Compound, Symmetry, Case, Theory, Remark, Result
"In2O3(111) (bixbyite, hydroxylated, bridging OH: 3.4 nm⁻²)", -, "O atom (in CH3O3S; bonded to S, and to In of the surface; one of 3 alike) of the adsorbed product of the step OH* + MeSO3H → O3SMe* + H2O, surface concentration Γ = 0.56 nm⁻²", HSE06 ΔSCF on r2SCAN+rVV10 geometries, not checked against measurements; the product may have lower forms, O 1s CLS w.r.t. the S-bound O site of gas-phase MsOH -1.56 eV
α-quartz SiO2, P3221, "Sb on Si's site, charge +1, atom: O with 1 Si at 1.67 Å and 1 Sb at 1.85 Å, 1.9 Å from the defect", PBEsol ΔSCF on r2SCAN geometries, such values missed their lab check, O 1s XPS chemical shift relative to the defect-free host 1.40 eV
amorphous ZrO2 on amorphous Al2O3, -, O atom (bonded to 3 Zr at 2.08 to 2.25 Å; 5.2 Å from the defect's centre; 4.4 Å into the amorphous ZrO2 from the interface) at an O vacancy (charge +2; 1.7 Å into the amorphous ZrO2 from the interface) in a stack, PBEsol ΔSCF on HSE06 geometries, atoms' shifts narrowly missed their lab check; one small model of the interface; includes a wider rearrangement of the stack, "oxygen 1s binding energy minus its average over the interior of the amorphous ZrO2 lacking the defect 0.44 eV; O 1s binding energy shift due to initial-state effects, relative to the line averaged over the interior of the amorphous ZrO2 before the defect is introduced 0.51 eV; screening contribution to the O 1s binding-energy shift with respect to the average inside the a-ZrO2 without the defect -0.07 eV"
GaInO4Zn, #10, "complex formed by a gallium-on-zinc antisite defect and a zinc monovacancy, Ga and Zn ordered in rows, charge -1, atom: O with 3 In at 2.09 to 2.10 Å, 2.0 Å from the defect", PBEsol ΔSCF on r2SCAN geometries, such values missed their lab check, O 1s core-level shift relative to the same site in the perfect crystal -1.12 eV; ΔE_B(O 1s) relative to the perfect-crystal O site average -1.35 eV